{"compound": "TiWO₅", "space_group": "Pmn2₁, orthorhombic", "system": "(100) face, t_film = 3.8 Å", "method": "PET-MAD-S 1.6 (machine-learned potential)", "surface energy γ [J m⁻²]": 0.52}
{"compound": "Pb₄S₂SeTe", "space_group": "P2/m, monoclinic", "method": "DFT (PBEsol)", "heat of formation [eV atom⁻¹]": -0.55}
{"compound": "MoVTe₄", "space_group": "P6̄m2, hexagonal", "system": "neutral vanadium self-interstitial, 24-atom supercell, elemental reference states", "method": "rev-vdW-DF2", "defect formation energy [eV]": 0.38}
{"compound": "Si₄CGe₃", "space_group": "Cm, monoclinic", "system": "neutral silicon vacancy defect (site 1 of 4), 32-atom host supercell", "method": "DFT-LDA", "remark": "doubtful: it relaxed to a cell whose proportions differ from the given one's by over 8%", "average DOS within approximately ±0.4 eV of the Fermi level [states/eV per atom]": 0.197}